DFT results

LDA + Kubo-Greenwood on PBEsol geometries gives randomly distributed Zr_Mo substitutional defects in Mo (Im-3m, no. 229) (12.0 defects per 100 lattice sites, static lattice, directionally averaged) a ρ_res of 11.1 μΩ-cm and a residual electrical resistivity normalized by defect concentration of 0.92 μΩ cm per % of sites.

PBEsol + Kubo-Greenwood predicts that randomly placed Hf atoms on Al sites in NiAl (Pm-3m) (2.8 per 100 lattice sites, or 6% of the Al sites, atoms at rest, averaged over directions) has a ρ_res of 20.4 μΩ-cm and a residual electrical resistivity normalized by defect concentration of 7.2 μΩ cm per % of sites.

PBEsol + Kubo-Greenwood predicts that randomly distributed W_Cu substitutional defects in Cu (Fm-3m, no. 225) (5.8 defects per 100 lattice sites, static lattice, directionally averaged) has a ρ_res of 92.0 μΩ-cm and a residual electrical resistivity normalized by defect concentration of 16 μΩ cm per % of sites.

PBEsol + Kubo-Greenwood gives amorphous Ti60C15N25 (melt-quenched, atoms at rest) (remark: the same calculation in r2SCAN missed its lab check on glasses; some light atoms bonded to each other; not fully relaxed; a learned potential made the glass) a residual dc resistivity of 218 μΩ-cm.

PBEsol + Kubo-Greenwood predicts that randomly distributed Zn_Co substitutional defects in CoSi2 (Fm-3m, no. 225) (17% of Co sites, equivalent to 5.8 per 100 total lattice sites, no thermal vibrations, isotropic average) (remark: over 15% unsure, as the sampled cells differ; the extrapolation to zero broadening is over 20% unsure) has a ρ_res of 19.3 μΩ-cm and a residual electrical resistivity normalized by defect concentration of 3.3 μΩ cm per % of sites.

PBEsol + Kubo-Greenwood predicts that Ti60Si15O25 in amorphous form (quenched from the melt, no thermal motion) (remark: the same calculation in r2SCAN missed its lab check on glasses; a learned potential made the glass) has a residual dc resistivity of 234 μΩ-cm.

r2SCAN + Kubo-Greenwood on PBEsol geometries gives chemical (antisite) disorder in OsAl (Pm-3m, no. 221) (LRO parameter S = 0.00 (S = 1 ordered, S = 0 random), ferromagnetic starting moments, static lattice, direction-averaged, two-current model with spin channels in parallel) (remark: not checked against measurements; run without spin, though such a defect may be magnetic; the lattice partly rebuilt itself on relaxing; a cell changed shape, which a film might not allow; this functional tends to overestimate metals' moments; relaxed without spin) a ρ_res of 203 μΩ-cm.